DFT-PBEsol gives Bi2NbO6Sr in R3, rhombohedral a calculated band gap of 0.00 eV.
DD-r2SCANH gives C4H9PO4Se in Pc, monoclinic (under an applied pressure of 2 GPa) a calculated band gap of 6.52 eV.
r2SCANh gives CsH3Cd2S2O10 in C2/m a calculated band gap of 4.87 eV.
HSE06+D3 gives C7H7NO2S4 in P2_1/c, monoclinic (under an applied pressure of 1 GPa) a calculated band gap of 2.15 eV.
DFT-PBEsol predicts that O12Sc6W in R-3, rhombohedral has a calculated band gap of 3.17 eV.
HSE12 gives Ru2NiAl3 in P4/mmm a calculated band gap of 0.00 eV.
DFT-HSE06 predicts that CrF6Pb in I4/m, tetragonal has a calculated band gap of 2.69 eV.
GW (G0W0@HSE06) predicts that In6MoO12 in R-3, rhombohedral has a calculated band gap of 3.85 eV.
DFT (LDA) predicts that AuRhTa in I4mm, tetragonal has a calculated band gap of 0.00 eV.
PBEsol+SOC gives RhSn5U in P4/mmm, tetragonal a calculated band gap of 0.00 eV.
revTPSS predicts that CoIrLu2 in P4/mmm, tetragonal (cell parameters taken from Sc2IrCo) has a calculated band gap of 0.00 eV.
mTASK predicts that As2Se5Sn2 in P-3m1, trigonal has a calculated band gap of 0.50 eV.
DFT-HSE06 gives Au6In5 in C2/m, monoclinic (uniaxial [100] strain of -4.5%, laterally clamped) a calculated band gap of 0.00 eV.
MS-B86bl gives ZrAuPb in Pnma (on the lattice of ZrAuSn) a calculated band gap of 0.00 eV.
evGW0@r2SCAN gives ordered Hf0.75Ti0.25O2 in Cmmm, orthorhombic (cell parameters taken from Hf3ZrO8) a calculated band gap of 3.45 eV.
DFT-HSE06 gives Ba4Hg2AsP3 in P1 (Cm order with 44% unlike pairs) a calculated band gap of 0.83 eV.